Computed values

SrCd2Hg6 (Immm) by r²SCAN → formation enthalpy -0.18 eV/atom
Ir₂FeCr (Pmmm) by r²SCAN → cell length a 2.789 Å, lattice parameter b 3.467 Å, unit-cell edge length c 5.604 Å, mass density 15.09 g cm⁻³, average nearest-neighbor distance 2.629 Å
lanthanum orthoarsenate (I4₁/amd), -3% biaxial strain in the (001) plane by r²SCAN → cell volume per atom 14.4 Å3/atom
Mn4Co3Pt (P4/mmm), on the lattice of Mn4Co3Ni by DFT-LDA → near-Fermi-level density of states (DOS, window half-width ≈ 0.2 eV) 1.133 states/eV per atom, spin polarization P close to the Fermi level 29.39 %, maximum site-projected spin moment 2.907 Bohr magnetons, MAE (positive for easy axis) 0.216 meV atom⁻¹, E_MCA/V (easy axis positive) 3.192 MJ/m³, orbital magnetic moment of the most magnetic element 0.020 Bohr magnetons